Calculated properties

GGA-PBEsol run on N₂ScZr (space group #123), -1% uniaxial strain along [110] finished: volume per atom = 11.4 Å³ per atom
GGA-PBEsol run on Cd₂Se₃TeZn₂ (space group #5) finished: volume per atom = 26.4 Å³ per atom
PET-OMat-S (machine-learned potential) run on GaNi₃ (space group #139) finished: volume per atom = 11.4 Å³ per atom
r²SCAN run on YHfTiIr2 (space group F222) finished: volume per atom = 20.5 Å³ per atom